compound	symmetry	case	method	result	experiment
MoTaN2	P-3m1, no. 164	(11-20) surface, 8.6 Å thin film	mBEEF	electron work function 3.64 eV	-
ordered Sn0.5Ge0.25Si0.25	I-42d, no. 122	-	HISS+SOC	calculated largest Eg near the Fermi energy 0.870 eV; calculated gap between the highest occupied and lowest unoccupied levels 0.870 eV	-
Co2Pt2NiAl	C2/m	(010) surface, 3.7 Å film	GGA-PBEsol	magnetic moment 0.73 Bohr magnetons per atom	-
Sc2GeTe4	C2/m, no. 12	Al_{Ge}, substituted fraction x = 1/5	r²SCAN	substitutional energy -0.29 eV	-
B-Ta2O5	C2/c, no. 15	(001) surface, 8.1 Å thin film	r2SCAN-L	conduction band minimum below the vacuum level 5.14 eV	Ta2O5 (phase not stated): electron affinity 3.3 eV
Ir2CaBa3O9	P-3m1, no. 164	N_{O} (next to 2 Ir), dopant: N, 11.1%	MS-PBEl	electronic density of states near the Fermi level (within about 0.4 eV) 0.238 states/eV per atom; degree of spin polarisation around EF -19.76 %; total magnetic moment per cell 0.964 μ_B; maximum site-projected spin moment 0.258 μ_B	-
Tl3Fr2I5	C2/m, no. 12	(010) surface, 7.6 Å thin film	HSE	γ_surf 0.12 J/m²	-
In2SbBi	I-42d, no. 122	(110) surface, 4.7 Å thin film	SCAN	ionization potential 4.71 eV	-